TiV5 (space group No. 12), (110) face, film thickness 14.5 Å; DFT (PBEsol); calculated band gap: 0.00 eV
Mg2Zn3S4Te (space group R3m); HSE12+SOC; calculated band gap: 1.12 eV
ordered Mg0.5Cd0.5S0.75Te0.25 (space group No. 156), (11-20) face, film thickness 10.5 Å; sX-LDA; calculated band gap: 1.87 eV
MnHfSb2 (space group No. 164), (10-10) face, film thickness 6.9 Å; DFT (PBEsol); calculated band gap: 0.00 eV
FeCo4Ni7 (space group No. 2), (001) face, film thickness 6.0 Å; DFT (PBEsol); calculated band gap: 0.00 eV
LaSn, (001) film, about 13 Å thick, with Ba for the outermost La; HSE06 hybrid DFT; calculated band gap: 0.00 eV
HfIrCuAl (space group No. 216), (110) face, film thickness 11.0 Å; HSE06 hybrid DFT; calculated band gap: 0.00 eV
NbCo3C4 (space group No. 221); DFT (PBEsol); calculated band gap: 0.00 eV